Within PBEsol, Re substituting for Al in Ti3AlC (R-3m) (1 in 7) is found to have a DOS within ~0.4 eV of EF of 0.590 states/eV per atom. Within PBEsol, Sc₃Zn₂Ga (P3̄m1, trigonal) is found to have a DOS within ~0.4 eV of EF of 0.728 states/eV per atom. Mn₂AgAl₃ (P4/mmm, tetragonal) was studied in PBEsol, where its DOS within ~0.4 eV of EF equals 0.499 states/eV per atom, its near-EF spin polarization equals -32.38 % and its largest atomic spin magnetic moment equals 2.143 μ_B. Sc8BiSbSe6 (Cmmm) was studied in MS-PBEl, where its DOS within ~0.4 eV of EF equals 0.526 states/eV per atom. Within HSE12s, CaMgAl (C2/m, monoclinic) is found to have a DOS within ~0.4 eV of EF of 0.470 states/eV per atom. A neutral Ti vacancy in MgTiFe4 (F-43m) (24-atom cell) was studied in PBEsol (remark: doubtful), where its DOS within ~0.4 eV of EF equals 0.925 states/eV per atom, its near-EF spin polarization equals -3.03 %, its total spin moment per cell equals 22.13 μ_B and its largest atomic spin magnetic moment equals 1.619 μ_B. W substituting for Ta (site 2 of 2) in Ta3Mo8 (C2/m) (1 in 9) was studied in optPBE-vdW, where its DOS within ~0.4 eV of EF equals 0.514 states/eV per atom. La₂ScPd₄Si₃ (C222, orthorhombic) was studied in HSEsol, where its DOS within ~0.4 eV of EF equals 0.484 states/eV per atom. N-site F in Ta₂CN (P3̄m1, trigonal) (substitution level 1/8) was studied in r²SCAN, where its DOS within ~0.4 eV of EF equals 0.403 states/eV per atom. Within BEEF-vdW, Ni-site Pt in YbNi₂Si₂ (I4/mmm, tetragonal) (substitution level 1/10) is found to have a DOS within ~0.4 eV of EF of 0.594 states/eV per atom. Within r²SCAN, Al-site Sn in MgZr₆Al (P4/mmm, tetragonal) (substitution level 1/4) is found to have a DOS within ~0.4 eV of EF of 0.890 states/eV per atom. O-site P in Sr₂CoO₂Br₂ (I4/mmm, tetragonal) (substitution level 1/10) was studied in rVV10 (remark: doubtful: two programs disagree under rVV10), where its DOS within ~0.4 eV of EF equals 0.322 states/eV per atom. Mo-site Ta in MgMoF₆ (R3̄, rhombohedral) (substitution level 1/4) was studied in TM (remark: doubtful: the average over energy may be far from the value at the Fermi level itself, and can even change the other way), where its DOS within ~0.4 eV of EF equals 0.443 states/eV per atom and its near-EF spin polarization equals 73.21 %. Within r²SCAN, a neutral Ag vacancy in Y₄Ag (I4/m, tetragonal) (supercell of 25 atoms) is found to have a DOS within ~0.4 eV of EF of 1.320 states/eV per atom. Within TM, LaYNi₄Ga₂ (P6̄m2, hexagonal) is found to have a DOS within ~0.4 eV of EF of 0.673 states/eV per atom. Within SCAN+rVV10, Ca₃Ta₃WN₇Cl (R3m, rhombohedral) (pair in the far arrangement) is found to have a DOS within ~0.4 eV of EF of 0.257 states/eV per atom. Within rMS-RPBEl, Zr₂AgAl (P4/mmm, tetragonal) is found to have a DOS within ~0.4 eV of EF of 0.763 states/eV per atom. Within r²SCAN, Y₃Rh₂AuIn₃ (P31m, trigonal) is found to have a DOS within ~0.4 eV of EF of 0.604 states/eV per atom. Within LDA, a neutral Al vacancy in Zr₃PdNiCuAl₃ (P6̄, hexagonal) (supercell of 27 atoms) is found to have a DOS within ~0.4 eV of EF of 0.731 states/eV per atom. A neutral Zr vacancy in ScZrCoSi₂ (C2/m, monoclinic) (supercell of 30 atoms) was studied in r²SCAN, where its DOS within ~0.4 eV of EF equals 0.567 states/eV per atom. Within PBEsol, Ta-site Sc in D022 TaPd₃ (I4/mmm, tetragonal) (Sc doping level: 11.1%) is found to have a DOS within ~0.4 eV of EF of 0.388 states/eV per atom. Within r²SCAN+SOC, Ti-site In (7-fold site) in Ti₃B₄ (C2/m, monoclinic) (substitution level 1/15) is found to have a DOS within ~0.4 eV of EF of 0.336 states/eV per atom. Sr₅Tl₃ (Fmmm, orthorhombic) was studied in HSE06, where its DOS within ~0.4 eV of EF equals 0.848 states/eV per atom. C substituting for B in V5BGe3 (P63/mcm) (1 in 4) was studied in r²SCAN, where its DOS within ~0.4 eV of EF equals 0.738 states/eV per atom.